{"compound": "C2N4O4S3", "space_group": "C2/c", "method": "mBEEF", "remark": "doubtful: it includes the strain energy of another functional's geometry", "ΔEf [eV atom⁻¹]": 0.16}